Calculated properties

r2SCAN gives Cu$_2$HgO$_4$ in P$\bar{1}$, triclinic a mean atomic volume of 13.2 A^3/atom. r2SCAN gives Ba$_2$CaO$_3$ in P$\bar{3}$m1, trigonal a hole polaron level depth (ε$_{pol}$ − E$_{VBM}$) of 1.33 eV and a self-trapped hole (STH) binding energy of 0.50 eV. r2SCAN predicts that AcSi in Cmcm, orthorhombic has a D$_{calc}$ of 7.32 g/cc, a formation energy with respect to competing phases of 7 meV/atom, a cohesion energy of 4.75 eV/atom and a total density of states (TDOS) at E$_F$ of 0.49 per eV per atom. r2SCAN gives NaSrCaSiO4F in P21/c a magnetization M of 0.00 μB per atom. r²SCAN+U gives PbCu7W8O32 in P1 a K$_0$ of 108 GPa. DD-r²SCANH predicts that Ba$_2$HoGaSe$_5$ in Cmc2$_1$, orthorhombic (remark: 4f levels left out) has a computed bandgap of 2.43 eV. r2SCAN gives Sc$_2$SbAs in R$\bar{3}$m, rhombohedral a formation enthalpy of -1.34 eV/atom. r²SCAN+rVV10 gives NaInGe$_2$ in C222$_1$, orthorhombic a formation enthalpy of -0.15 eV/atom. r2SCAN gives MnFe$_2$B$_3$ in Pmma, orthorhombic a D$_{calc}$ of 6.41 g/cc, a formation energy with respect to competing phases of 154 meV/atom, a cohesion energy of 5.38 eV/atom and a total density of states (TDOS) at E$_F$ of 0.45 per eV per atom. r²SCAN+rVV10 gives Ba$_5$P$_3$ in Pnma, orthorhombic (remark: the magnetic order is undecided) a magnetization M of 0.12 μB per atom. r2SCAN predicts that B2 CoGa has a r.m.s. velocity on the Fermi surface of 5.49 10⁵ m/s, a ħω_p,a of 4.61 eV, an ω$_p$,b of 4.61 eV and a plasma frequency ω$_p$ along c of 4.61 eV. r²SCAN+rVV10 gives CsKPtTe$_2$Se in P$\bar{1}$, triclinic (remark: with spin-orbit coupling) a formation energy with respect to competing phases of 62 meV/atom. HSE06 predicts that Zn2PtO4 in P4122 has a magnetization M of 0.00 μB per atom. r²SCANh gives Li$_{11}$AuZr$_4$Nb$_4$Te$_8$O$_{48}$ in P1, triclinic a computed band gap with SOC of 2.09 eV, a D$_{calc}$ of 5.50 g/cc and a formation energy with respect to competing phases of 36 meV/atom. r2SCAN gives Ni$_3$GeSi$_5$ in P$\bar{3}$m1, trigonal a D$_{calc}$ of 5.35 g/cc, a formation energy with respect to competing phases of 35 meV/atom, a cohesion energy of 4.88 eV/atom and a total density of states (TDOS) at E$_F$ of 0.28 per eV per atom. r2SCAN gives HgSn6As2 in Fd-3m a K$_0$ of 37 GPa. r²SCAN+rVV10 gives SnIrTe in P21/c a computed smallest valence-to-conduction band separation at the same k-point of 0.94 eV. HSE06 gives Hf$_2$TaO$_5$N in P2$_1$/c, monoclinic a formation enthalpy of -3.10 eV/atom. HSEsol predicts that BaCd$_{18}$Zn$_{17}$Se$_{36}$ in P$\bar{4}$m2, tetragonal has a D$_{calc}$ of 5.53 g/cc and a formation energy with respect to competing phases of 34 meV/atom. r²SCAN+rVV10 predicts that CsRbAg$_2$PdTe$_3$ in Cmce, orthorhombic has a mean atomic volume of 30.6 A^3/atom. r2SCAN gives Ir$_{32}$ZnAl$_{31}$ in R3m, rhombohedral a mean atomic volume of 13.5 A^3/atom. r²SCAN+rVV10 predicts that Ca4MgTeSe4 in I4/m has a D$_{calc}$ of 4.02 g/cc, a formation energy with respect to competing phases of 42 meV/atom and a cohesion energy of 4.44 eV/atom. r²SCAN, with faces that a learned potential relaxed and DFT didn't gives LaZr$_2$Si in P4$_2$/n, tetragonal a 5 nm particle formation energy from slabs optimized with a machine learning potential rather than DFT of -0.144 eV/atom. DD-r²SCANH gives α-Li$_2$O a DD-r²SCANH E$_g$(min. direct) − E$_g$(fundamental) of 0.53 eV. r²SCAN+rVV10 gives Mg$_3$GeTe in P4/nmm, tetragonal a mean atomic volume of 25.6 A^3/atom. r2SCAN predicts that LiTi2N3 in P-3m1 has a D$_{calc}$ of 4.17 g/cc and a cohesion energy of 5.82 eV/atom. r²SCAN+U predicts that TiV$_9$O$_{25}$ in P1, triclinic has a formation energy with respect to competing phases of 39 meV/atom. HSE06 gives akimotoite (MgSiO3) in R-3 a computed bandgap of 8.14 eV. Experiment gives MgSiO3 (enstatite, Pbca) a band gap of 8.8 eV (300 K, normal-incidence specular reflectance). r2SCAN predicts that the (010) surface of TaFeCo in Imma has a surface energy of 2.82 J/m^2. r²SCAN+rVV10 gives the (3 1 1) surface of HoErReB$_6$ in Pbam, orthorhombic a surface energy of 2.83 J/m^2. HSE06 predicts that Rb$_3$Ac$_2$AuS$_4$ in P2$_1$/m, monoclinic has a computed smallest valence-to-conduction band separation at the same k-point of 1.45 eV and a computed band gap with SOC of 1.39 eV. r2SCAN predicts that YCo in P6$_3$/mmc, hexagonal has a mean atomic volume of 22.9 A^3/atom.